Simulation summary

| Compound | Symmetry | Case | Theory | Theoretical band gap [eV] |
|---|---|---|---|---|
| FeCoZnSi | F-43m | at 3 GPa | SCAN | 0.00 |